C15 NbCr2 (Fd-3m); WC; density of states N(E) averaged over approximately EF ± 0.4 eV 1.146 states/eV per atom
ScHf3Ir12 (P4/mmm, tetragonal); HISS; density of states N(E) averaged over approximately EF ± 0.4 eV 0.520 states/eV per atom
Mg4IrPtAl2 (P-6m2), Pd substituting for Pt, 1 in 4; HSE12; density of states N(E) averaged over approximately EF ± 0.4 eV 0.378 states/eV per atom
TiTa2Nb3Ru6 (I4mm); AM05 (remark: doubtful: the average over energy may be far from the value at the Fermi level itself, and can even change the other way); density of states N(E) averaged over approximately EF ± 0.4 eV 0.800 states/eV per atom
NbPd5Ag2 (Fmmm, orthorhombic); DFT (LDA); density of states N(E) averaged over approximately EF ± 0.4 eV 0.493 states/eV per atom
TaNiSi (R-3m, rhombohedral); DFT-HSE06; density of states N(E) averaged over approximately EF ± 0.4 eV 0.377 states/eV per atom
Mg3ZrPd4 (P4/mmm, tetragonal); DFT-PBEsol; density of states N(E) averaged over approximately EF ± 0.4 eV 0.497 states/eV per atom
Ba2IrAgN (P4/mmm), P substituting for N, 1 in 6; TM; density of states N(E) averaged over approximately EF ± 0.4 eV 0.394 states/eV per atom
ZrNi2Si3 (C2/m, monoclinic), Sb atom occupying a Si lattice site (5-fold site), site fraction 1/24; DFT-HSE06; density of states N(E) averaged over approximately EF ± 0.4 eV 0.248 states/eV per atom
La4InGe (P2_1/m, monoclinic), neutral vacancy on the La sublattice (next to 2 Ge and 1 In), 24-atom supercell; HISS; density of states N(E) averaged over approximately EF ± 0.4 eV 0.776 states/eV per atom
SrLa2InN (P4/mmm, tetragonal); DFT-HSE06; density of states N(E) averaged over approximately EF ± 0.4 eV 0.383 states/eV per atom
Co3GaC (Pm-3m); DFT-HSE06; density of states N(E) averaged over approximately EF ± 0.4 eV 0.336 states/eV per atom
In4NPAs2 (P-42m, tetragonal), Si atom occupying an As lattice site, site fraction 1/8; DFT-r2SCAN; density of states N(E) averaged over approximately EF ± 0.4 eV 0.187 states/eV per atom
BaAu11Zn (C2/m, monoclinic); BEEF-vdW; density of states N(E) averaged over approximately EF ± 0.4 eV 0.279 states/eV per atom
In3Se2S2 (R3m, rhombohedral), N atom occupying a S lattice site (site 1 of 2), site fraction 1/8; DFT-r2SCAN; density of states N(E) averaged over approximately EF ± 0.4 eV 0.227 states/eV per atom
VCuAl (I4mm); HSE12; density of states N(E) averaged over approximately EF ± 0.4 eV 0.350 states/eV per atom